Calculated properties

According to transition-state theory on r2SCAN+rVV10, the reaction O-WF5* + NH3 → O-WF4(NH2)* + HF (co-reactant's ligand exchange; following O-H* + WF6 → O-WF5* + HF; the grafted W is bonded to one O of the surface) on alpha-cristobalite SiO$_2$ (101) surface, single silanol coverage 4.9 /nm² (surface supercell of 1.63 nm²) (remark: this method missed its lab check on barriers; a higher saddle may lie on the way; a lower path may exist; the products lie above the transition state) has a log10 of the rate coefficient in s⁻¹ for crossing the barrier out of the adsorbed state at 300 °C of 3.0 and a log10 of the rate coefficient in s⁻¹ for crossing the barrier out of the adsorbed state at 400 °C of 4.4. At the transition-state theory on r2SCAN+rVV10 level, the reaction Ga (adatom) + Al (top layer) → Ga (top layer) + Al (adatom) (an adatom's exchange into the top layer) on clean (11-20)-oriented AlN surface (surface supercell of 1.07 nm²) (remark: not checked against measurements) shows a common logarithm of the reaction rate constant over the barrier (s⁻¹) at T = 1100 °C of 2.5, a common logarithm of the reaction rate constant over the barrier (s⁻¹) at T = 1350 °C of 4.1 and a common logarithm of the reaction rate constant over the barrier (s⁻¹) at T = 1600 °C of 5.2. According to transition-state theory on HSE06-D3(BJ)//r2SCAN+rVV10 with a ωB97M-V cluster correction, the reaction Si4H10(g) → Si2H5* + Si2H5* (dissociative adsorption) at two bonded surface atoms (bare Si and bare Si) on otherwise H-saturated Si(110) (surface supercell of 1.25 nm²) (remark: r2SCAN+rVV10 missed its lab check on barriers; a lower path may exist; crowded by its periodic images) has a log10 of the rate coefficient in s⁻¹ for crossing the barrier out of the adsorbed state at 400 °C of 7.6, a log10 of the rate coefficient in s⁻¹ for crossing the barrier out of the adsorbed state at 600 °C of 8.8, a log10 of the rate coefficient in s⁻¹ for crossing the barrier out of the adsorbed state at 800 °C of 9.6 and a log10 of the rate coefficient in s⁻¹ for crossing the barrier out of the adsorbed state at 1000 °C of 10.1. According to transition-state theory on rev-vdW-DF2//r2SCAN+rVV10, the reaction Ge (adatom) + Si (top layer) → Ge (top layer) + Si (adatom) (an adatom's exchange into the top layer) on biaxially strained (−3.0%) clean Si(001)-(2×1) (surface supercell of 2.22 nm²) (remark: not checked against measurements; a spin crossing wasn't calculated; a structure isn't fully relaxed; its electronic state is in doubt) has a common logarithm of the reaction rate constant over the barrier (s⁻¹) at T = 400 °C of 4.1, a common logarithm of the reaction rate constant over the barrier (s⁻¹) at T = 600 °C of 6.2, a common logarithm of the reaction rate constant over the barrier (s⁻¹) at T = 800 °C of 7.5 and a common logarithm of the reaction rate constant over the barrier (s⁻¹) at T = 1000 °C of 8.4. According to transition-state theory on r2SCAN+rVV10, the reaction Cl* + H* → HCl(g) (recombinative desorption) at neighbouring atoms of two dimers in one row (Si-Cl and Si-H) on H-passivated Si(001)-2×1, except at the reaction site, with a single subsurface C atom just below that site (surface supercell of 2.36 nm²) (remark: this method missed its lab check on barriers; the products lie above the transition state; the saddle may be that of another motion) has a common logarithm of the reaction rate constant over the barrier (s⁻¹) at T = 400 °C of -9.2, a common logarithm of the reaction rate constant over the barrier (s⁻¹) at T = 600 °C of -4.0, a common logarithm of the reaction rate constant over the barrier (s⁻¹) at T = 800 °C of -0.6 and a common logarithm of the reaction rate constant over the barrier (s⁻¹) at T = 1000 °C of 1.6. According to transition-state theory on rev-vdW-DF2//r2SCAN+rVV10, the reaction O-H* + O-GaMe2* → (O)2GaMe* + CH4 (later ligand exchange; following O-H* + GaMe3 → O-GaMe2* + CH4; the grafted Ga is bonded to one O and one OH of the surface) on hydroxylated alpha-Al$_2$O$_3$ (0001) surface with 15.3 bridging OH groups per square nanometre (surface supercell of 1.37 nm²) (remark: r2SCAN+rVV10 missed its lab check on barriers) has a common logarithm of the reaction rate constant over the barrier (s⁻¹) at T = 100 °C of -1.9, a common logarithm of the reaction rate constant over the barrier (s⁻¹) at T = 200 °C of 1.3, a common logarithm of the reaction rate constant over the barrier (s⁻¹) at T = 300 °C of 3.4 and a common logarithm of the reaction rate constant over the barrier (s⁻¹) at T = 400 °C of 4.9. At the transition-state theory on ωB97M-V//r2SCAN+rVV10 level, the reaction O-H* + Si2Cl6 → O-Si(SiCl3)Cl2* + HCl (first ligand exchange; SiCl3 = trichlorosilyl) on amorphous InGaZnO$_4$ with 6.9 OH/nm² (surface supercell of 1.16 nm²) (remark: r2SCAN+rVV10 missed its lab check on barriers; a barrierless path may exist; a more strongly bound state lies off this path; one patch of a glass that a learned potential made; the products lie above the transition state) shows a log10 of the rate coefficient in s⁻¹ for crossing the barrier out of the adsorbed state at 100 °C of 7.3, a log10 of the rate coefficient in s⁻¹ for crossing the barrier out of the adsorbed state at 200 °C of 8.4, a log10 of the rate coefficient in s⁻¹ for crossing the barrier out of the adsorbed state at 300 °C of 9.1 and a log10 of the rate coefficient in s⁻¹ for crossing the barrier out of the adsorbed state at 400 °C of 9.6. At the transition-state theory on HSE06-D3(BJ)//r2SCAN+rVV10 with a CCSD(T) cluster correction level, the etch step (*Ge)3GeCl + H2O(g) + H2O(g) → (*Ge)3Ge(OH) + HCl(g) + H2O(g) (H2O replacing Cl, with a second H2O as the proton's relay) on Ge(111) with a monolayer of Cl (one on each outermost Ge atom) (in-plane cell area of 1.25 nm²) (remark: r2SCAN+rVV10 missed its lab check on barriers; a lower path may exist; the products lie above the transition state) shows a common logarithm of the rate coefficient in s⁻¹ for crossing the barrier from the adsorbed state at 25 °C of -5.7, a common logarithm of the rate coefficient in s⁻¹ for crossing the barrier from the adsorbed state at 250 °C of 0.5 and a common logarithm of the rate coefficient in s⁻¹ for crossing the barrier from the adsorbed state at 600 °C of 3.7. At the transition-state theory on RPBE//r2SCAN+rVV10 level, the reaction NH2* + H* → NH3(g) (recombinative desorption) at two neighbouring top atoms (Ga-NH2 and Ga-H) on biaxially strained (−3.0%) GaN(0001) with H termination outside the reaction site (θ_H = 0.75 ML, cell area 0.99 nm²) (remark: r2SCAN+rVV10 missed its lab check on barriers; the products lie above the transition state; the surface rearranged as it relaxed) shows a common logarithm of the reaction rate constant over the barrier (s⁻¹) at T = 700 °C of 6.2, a common logarithm of the reaction rate constant over the barrier (s⁻¹) at T = 900 °C of 7.5 and a common logarithm of the reaction rate constant over the barrier (s⁻¹) at T = 1100 °C of 8.5.